HSE06 + Boltzmann transport with a constant mean free path gives B2 TiOs (r2SCAN structure) (remark: not checked against measurements) a transverse orbital magnetoresistance Δρ/ρ (averaged over three axes, with field times mean free path at 100 T nm) of 1.0 %, a transverse orbital magnetoresistance Δρ/ρ (averaged over three axes, with field times mean free path at 1000 T nm) of 62 %, a longitudinal orbital magnetoresistance Δρ/ρ (averaged over three axes, with field times mean free path at 100 T nm) of 0.094 % and a longitudinal orbital magnetoresistance Δρ/ρ (averaged over three axes, with field times mean free path at 1000 T nm) of 1.3 %. PBE0-D3(BJ)//ωB97X-D3(BJ) gives the gas-phase dissociative electron attachment e⁻ + PdCp(allyl) → Pd(allyl) + Cp⁻ (remark: not checked against measurements) a thermochemical threshold energy at 0 K of 1.38 eV. optB88-vdW//rev-vdW-DF2 gives the elementary reaction Mo(acac)3(ads) + O(ads) → Mo(CH3C(O)CC(CH3)O)(acac)2(ads) + OH(ads) on the Mo(110) surface (acac: acetylacetonate) (remark: the same calculation in rev-vdW-DF2 missed its lab check; the barrier may be too low, as DFT didn't follow the whole path) an activation barrier from the separately adsorbed reactants of 1.77 eV. HSE06+rVV10 on r²SCAN+rVV10 geometries predicts that single Ir atom on suspended single-layer 1H-MoS2 with one V_S in the top face (where it lands from above, in a periodic sheet of 80 atoms) has a highest filled level relative to the vacuum (on the atom's side) of -6.13 eV and a lowest empty level relative to the vacuum (on the atom's side) of -4.62 eV.